DFT results

At the PET-OMat-S (machine-learned potential) level, CuAu-ordered GaAlAs2 in P-4m2 (biaxial ε_∥ = +2%, (001) plane) shows a lowest zone-center optical phonon frequency (negative if imaginary) of 87.09 1/cm. According to PET-OMat-S (machine-learned potential), L10 FeNi (biaxial ε_∥ = -1%, (001) plane) has a lowest zone-center optical phonon frequency (negative if imaginary) of 203.3 1/cm.